DFT results

| Crystal | Case | Method | Remark | Energy change on moving the solute from a substitutional site in bulk RhAl to the most stable segregation site [eV] |
|---|---|---|---|---|
| Cu substituting for Al at the Σ5 (310)[001] symmetric tilt grain boundary in CsCl-type RhAl | one solute atom per 0.84 nm² | RPBE | not checked against measurements | -0.19 |